Simulation summary

* 3C-SiC (space group F-43m), Ta on C's site, charge +1, Ta relaxed off the site, no free-carrier scattering, 1e20 defects/cm³: HSE06 (partly with r²SCAN force constants) + T-matrix and Boltzmann transport (remark: the same calculation in r2SCAN missed its lab check on dopants that give free carriers; the defect's scattering is probably a little low; may not be converged in the phonon mesh; from a small supercell, whose images affect the defect strongly) lattice thermal conductivity at 300 K with defect scattering from force-constant changes only 238 W/mK
* bixbyite In2O3, H in an interstitial position, +1 charge state, 1 × 10²⁰ defects per cm³, excluding phonon scattering by free carriers: r²SCAN + T-matrix and Boltzmann transport (remark: this method missed its lab check on dopants that give free carriers; the defect's scattering is probably a little low) lattice thermal conductivity κL at 300 K with the defect modeled as a massless force-constant perturbation 12.8 W/mK
* wurtzite AlN (space group P63mc, No. 186), substitutional Bi on the Al site, q = +2, w/o free-carrier scattering, directional avg.: PBEsol (partly with r²SCAN force constants) + T-matrix and Boltzmann transport (remark: the same calculation in r2SCAN missed its lab check on dopants that give free carriers; the defect's scattering is probably a little low; from a small supercell, whose images affect the defect strongly) lattice thermal conductivity (LTC) with 1 × 10^17 defects/cm^3 at T = 300 K 309 W/mK, lattice thermal conductivity at 300 K for a defect concentration of 1 × 10¹⁸ cm⁻³ 286 W/mK, phononic thermal conductivity at 300 K with 1 × 10¹⁹ defects per cubic centimetre 219 W/mK, κph (T = 300 K, N_def = 1 × 10²⁰ cm⁻³) 97.5 W/mK, phononic thermal conductivity at 300 K with 1 × 10²¹ defects per cubic centimetre 23.1 W/mK
* tetragonal GeO2, substitutional As on the Ge site, q = +1, defect density 1×10²⁰ cm⁻³, without phonon-carrier scattering, orientational average: r²SCAN + T-matrix and Boltzmann transport (remark: this method missed its lab check on dopants that give free carriers; the defect's scattering is probably a little low; the change in the bonds probably reaches beyond the atoms calculated) lattice thermal conductivity κL at 300 K for a boundary mean free path of 20 nm 14.8 W/mK, lattice thermal conductivity κL at 300 K for a boundary mean free path of 100 nm 27.2 W/mK, lattice thermal conductivity κL at 300 K for a boundary mean free path of 1000 nm 42.0 W/mK
* sapphire (Al2O3), substitutional Ta on the Al site, q = +2, defect density 1×10²⁰ cm⁻³, without phonon-carrier scattering, orientational average: PBEsol (partly with r²SCAN force constants) + T-matrix and Boltzmann transport (remark: the same calculation in r2SCAN missed its lab check on dopants that give free carriers; the defect's scattering is probably a little low; may not be converged in the phonon mesh) lattice thermal conductivity κL at 300 K for a boundary mean free path of 20 nm 10.1 W/mK, lattice thermal conductivity κL at 300 K for a boundary mean free path of 100 nm 14.8 W/mK, lattice thermal conductivity κL at 300 K for a boundary mean free path of 1000 nm 20.0 W/mK
* zinc-blende InP, substitutional Si on the P site, -1 charge state, 1 × 10²⁰ defects per cm³, excluding phonon scattering by free carriers: HSE06 (partly with r²SCAN force constants) + T-matrix and Boltzmann transport (remark: the same calculation in r2SCAN missed its lab check on dopants that give free carriers; the change in the bonds probably reaches beyond the atoms calculated) κL (300 K, defect mass perturbation only) 71.6 W/mK
* wurtzite GaN, substitutional Si on the Ga site, q = +1, defect density 1×10²⁰ cm⁻³, without phonon-carrier scattering, orientational average: PBEsol (partly with r²SCAN force constants) + T-matrix and Boltzmann transport (remark: the same calculation in r2SCAN missed its lab check on dopants that give free carriers; the defect's scattering is probably a little low) lattice thermal conductivity at 300 K with defect scattering from force-constant changes only 179 W/mK
* zinc-blende GaAs (space group F-43m, No. 216), P in an interstitial position, defects of charge +1, ignoring scattering from mobile carriers: HSE06 (partly with r²SCAN force constants) + T-matrix and Boltzmann transport (remark: the same calculation in r2SCAN missed its lab check on dopants that give free carriers; the defect's scattering is probably a little low; from a small supercell, whose images affect the defect strongly) lattice thermal conductivity (LTC) with 1 × 10^17 defects/cm^3 at T = 300 K 46.0 W/mK, lattice thermal conductivity at 300 K for a defect concentration of 1 × 10¹⁸ cm⁻³ 44.5 W/mK, phononic thermal conductivity at 300 K with 1 × 10¹⁹ defects per cubic centimetre 35.9 W/mK, κph (T = 300 K, N_def = 1 × 10²⁰ cm⁻³) 18.1 W/mK, phononic thermal conductivity at 300 K with 1 × 10²¹ defects per cubic centimetre 6.19 W/mK